DFT results

Calculations on a sheet of Ga3As2N (on the lattice of Ga3P2N) with PBEsol yield a mean electron effective mass of 0.12 electron masses. Calculations on YMgNa3Se4 in P-43m with r²SCAN yield a mean electron effective mass of 0.61 electron masses. With PBEsol, we obtain for AlGa5P3As3 in Pmm2 ([001] axis strained uniaxially by -2%) a mean electron effective mass of 0.30 electron masses. Calculations on W2SSeTe2 in P3m1 (-1.5% isotropic strain within the (0001) plane) with GLLB-SC yield a mean electron effective mass of 0.55 electron masses.